First-principles data

GAM predicts that Re substituting for Ta in TaVO5 [Pnma] (1 in 4) (remark: doubtful: it includes the strain energy of another functional's geometry) has a substitution energy of 5.23 eV.